Simulation summary

At the PBEsol level, F₆Li₂Mn (space group P3̄m1) ((0001) in-plane biaxial strain of -1%) shows a calculated energy band gap of 2.18 eV.